DFT results

Q: What does PBEsol ΔSCF on r2SCAN+rVV10 geometries give for a C atom (in CH3; bonded to 3 H, and to Si of the surface; one of 2 alike) of reacted GaMe3 (split into CH3Ga (on N) and 2 × CH3 (on Si)) on bare β-Si3N4 (10-10) surface (θ = 0.76 nm⁻²) (remark: not checked against measurements; other products may be lower)?
A: The C 1s core-electron binding energy shift (ΔCEBE) from C attached to 3 H and one Ga in gaseous Me3Ga is 0.60 eV.

Q: What does HSE06 ΔSCF on r2SCAN+rVV10 geometries give for a C atom (in C10H31N5Ta; bonded to 3 H and N; one of 10 alike) of reacted Ta(NMe2)5 (turned into C10H31N5Ta (with H from the slab, on O)) on hydroxylated anatase TiO2(001) surface (4.7 terminal OH/nm²) (θ = 0.78 nm⁻²) (remark: not checked against measurements; the real surface's full reconstruction is left out; other products may be lower)?
A: The shift of the C 1s binding energy relative to C bonded to 3 H and N in gaseous Ta(NMe2)5 is 0.01 eV.

Task: estimate the r2SCAN ΔSCF on r2SCAN+rVV10 geometries result for a C atom (bonded to H, 2 C and Co; one of 5 alike) of intact adsorbed CoCp(CO)2 on bare (-111) surface of monoclinic HfO2 (θ = 0.76 nm⁻²) (remark: not checked against measurements).
Answer: core-level C 1s binding-energy shift (relative to C bonded to H, 2 C and Co in gaseous CoCp(CO)2) -1.16 eV, initial-state part of the C 1s shift (relative to C bonded to H, 2 C and Co in gaseous CoCp(CO)2) -0.05 eV and final-state (screening) part of the C 1s shift (relative to C bonded to H, 2 C and Co in gaseous CoCp(CO)2) -1.11 eV

Q: What does r2SCAN ΔSCF on r2SCAN+rVV10 geometries give for a C atom (in C5H14OSbSiTe; bonded to 3 H and C) of the adsorbed product of the step O-Sb(OEt)2* + Te(SiMe3)2 → O-Sb(OEt)(Te(SiMe3))* + SiMe3(OEt) (earlier: Sb(OEt)3 binds at O-H and loses OEt as EtOH) on α-cristobalite SiO2(101) surface with 4.9 single silanol groups per nm² (θ = 0.61 nm⁻²) (remark: not checked against measurements; the product may have lower forms; less sure, as electrons probably drifted into a level that the hole pulls down)?
A: The core-level C 1s binding-energy shift (relative to C bonded to 3 H and C in gaseous Sb(OEt)3) is -0.16 eV and the final-state (screening) part of the C 1s shift (relative to C bonded to 3 H and C in gaseous Sb(OEt)3) is -0.70 eV.

Q: What does HSE06 ΔSCF on r2SCAN geometries give for a nearest-neighbor C_O–Ga_Zr pair in monoclinic zirconia (charge +1, on the O site with 3 Zr at 2.05 to 2.16 Å, atom: C with 2 O at 1.43 to 1.44 Å, 1 Ga at 1.89 Å and 1 Zr at 2.40 Å, part of the defect) (remark: such values missed their lab check)?
A: The ΔE_B(C 1s) relative to C_i (q = +4) is -7.16 eV.